DFT results

According to detailed balance with unit sticking on optB88-vdW//rev-vdW-DF2, Cu(P(CH3)3)Cp adsorbed on Cu(111) (remark: the same calculation in rev-vdW-DF2 missed its lab check on binding energies) has a common logarithm of the desorption rate coefficient k_des in s⁻¹ at 200 °C of -2.2, a common logarithm of the desorption rate coefficient k_des in s⁻¹ at 300 °C of 1.1 and a common logarithm of the desorption rate coefficient k_des in s⁻¹ at 400 °C of 3.4.
At the r2SCAN+rVV10 level, P21/c ZrO₂ with 6.25% of the cations replaced by Ca and 6.25% by Mo (fully relaxed, single Zr₂₈Ca₂Mo₂O₆₄ SQS) shows an angle between the a and c axes of the monoclinic cell (β) of 99.0 degrees and a V/N_cation of 35.01 Å3.
At the DD-RSH-CAM level, platinum substituting for gallium (Pt_Ga) in cubic ordered Ga₀.₂₅Al₀.₇₅P in P4̄3m, No. 215 (alloy with ordered site occupancies) (remark: spin-orbit coupling matters here, and is left out; less sure for a partly filled d or f shell; a charge may not be stable) shows a (+2/+1) charge transition level above the VBM of 0.08 eV and a (+2/+1) charge transition level below the CBM of 2.39 eV.
According to DFT (r2SCAN), B on Si's site next to P on Si's site in beta-Si3N4 in P63/m (charge +1, C1 symmetry, local vibrational mode: the 2nd highest of 2 found about its light atoms, in a phonon gap) (remark: its lab check passed, but had no case like this; the defect has a further local mode, which wasn't calculated; may lie within the host's longitudinal optical band) has a Δω_harm (¹¹B→¹⁰B at defect B) of 2.7 1/cm and a harmonic ¹⁴N → ¹⁵N isotope shift for an N atom 1.65 Å from the defect P atom of -7.1 1/cm.
According to DFT (r2SCAN), a Zn atom (bonded to 4 O; 3.86 Å from the defect) at an O vacancy holding one H (charge -1; as H on metal; the missing O was bonded to 1 In, 1 Ga and 2 Zn; nearest metals Ga at 1.7 Å, Zn at 1.9 Å, In at 2.1 Å, Zn at 2.2 Å and Zn at 3.4 Å) in amorphous InGaZnO₄ generated with a cooling rate of 270 K/ps (remark: not checked against measurements; a learned potential made the glass; metals trap two of the electrons, and in HSE06 such forms are almost never as stable as charge +1; without the cell's charged background, about 0.2 eV higher per unit of positive charge; with the core hole its sign may differ) has an initial-state contribution to the Zn 1s binding energy shift from the average over Zn atoms in the defect-free film of -0.18 eV and a Zn 1s binding energy shift in the initial-state approximation, relative to the same atom without the defect of -0.11 eV.
At the r2SCAN+rVV10 level, the reaction O-H* + O-SnCl3* → (O)2SnCl2* + HCl (later ligand exchange; following O-H* + SnCl4 → O-SnCl3* + HCl; the grafted Sn is bonded to one O and one OH of the surface) on hydroxylated rutile SnO₂(110) with 4.7 terminal and 4.7 bridging OH groups per nm² (A = 1.29 nm² per surface cell) (remark: sensitive to the slab's thickness) shows a Bader partial charge of the reacting oxygen atom at the transition state of -1.25 e, a Bader partial charge of the reacting hydrogen atom at the transition state of 0.48 e, a Bader partial charge of the reacting tin atom at the transition state of 2.27 e and a Bader partial charge of the reacting chlorine atom at the transition state of -0.51 e.
According to r2SCAN on r2SCAN+rVV10 geometries, reacted Si2Cl6 (split into Cl4Si2 (on Ga and N) and 2 × Cl (on Ga)) on bare (101̄0) face of GaN (adsorption density 1.01 nm⁻²) (remark: other products may be lower) has an E_vac(with adsorbate) − E_vac(without adsorbate) of 0.26 eV.
At the hybrid DFT (HSE06) level, interstitial H near the interface of Si2N2O on Si(001) (1.3 Å into the Si from interface 2, bonded to 2 Si at charge +1, bonded to 1 Si at charge -1) (remark: one site in one model) shows a total spin magnetization in charge state 0 of 1 Bohr magnetons, a minimum bond length at the H atom (H–Si bond), charge state 0 of 1.508 Å, a Q(H) from IAO analysis, charge state 0 of -0.17 e and a Hirshfeld spin moment of the Si atom carrying the most spin, charge state 0 of 0.42 Bohr magnetons.